Computed values

## Be2(BO3)(OH)·H2O (P1)
r2SCAN+rVV10 and r2SCAN results
strongest Raman line: 3615 cm-1
strongest Raman line percent of area: 29
strongest Raman line efficiency: 28 ×10⁻⁹ per cm per sr
total Raman efficiency: 97 ×10⁻⁹ per cm per sr
mean electronic permittivity: 2.42

## Y2Cu2O2SeS (P4mm)
r²SCAN results
strongest Raman line: 89 cm-1
strongest Raman line percent of area: 36
strongest Raman line efficiency: 710 ×10⁻⁹ per cm per sr
total Raman efficiency: 2000 ×10⁻⁹ per cm per sr
mean electronic permittivity: 6.73

## Rh2O3(II)-type Ga2O3
r²SCAN results
strongest Raman line: 619 cm-1
strongest Raman line percent of area: 15
strongest Raman line efficiency: 8.4 ×10⁻⁹ per cm per sr
total Raman efficiency: 56 ×10⁻⁹ per cm per sr
mean electronic permittivity: 4.21
lab value: Ga2O3 (β, C2/m): electronic permittivity 3.53

## Ag3F7Si (Cm)
r²SCAN results
strongest Raman line: 75 cm-1
strongest Raman line percent of area: 26
strongest Raman line efficiency: 64 ×10⁻⁹ per cm per sr
total Raman efficiency: 240 ×10⁻⁹ per cm per sr
mean electronic permittivity: 2.83

## InGaF4 (Cmcm)
r²SCAN results
strongest Raman line: 51 cm-1
strongest Raman line percent of area: 64
strongest Raman line efficiency: 230 ×10⁻⁹ per cm per sr
total Raman efficiency: 350 ×10⁻⁹ per cm per sr
mean electronic permittivity: 3.03

## pyrochlore O7Ti2Y2
r²SCAN results
strongest Raman line: 307 cm-1
strongest Raman line percent of area: 64
strongest Raman line efficiency: 640 ×10⁻⁹ per cm per sr
total Raman efficiency: 990 ×10⁻⁹ per cm per sr
mean electronic permittivity: 5.38

## Sc2Zr5O13 (R3)
r²SCAN results
strongest Raman line: 520 cm-1
strongest Raman line percent of area: 6
strongest Raman line efficiency: 42 ×10⁻⁹ per cm per sr
total Raman efficiency: 710 ×10⁻⁹ per cm per sr
mean electronic permittivity: 4.87

## sillimanite (Al2O5Si)
r²SCAN results
strongest Raman line: 962 cm-1
strongest Raman line percent of area: 17
strongest Raman line efficiency: 6.4 ×10⁻⁹ per cm per sr
total Raman efficiency: 39 ×10⁻⁹ per cm per sr
mean electronic permittivity: 2.74